When Cu2S (chalcocite, P21/c) is measured, the formation enthalpy is -80 kJ/mol (298 K). Cu2S (space group Fm-3m, cubic) was studied in r2SCAN+rVV10, where its ΔEf equals -0.13 eV atom⁻¹.

VTeSe (space group P21/m, monoclinic) was studied in DFT-r2SCAN, where its ΔEf equals -0.68 eV atom⁻¹.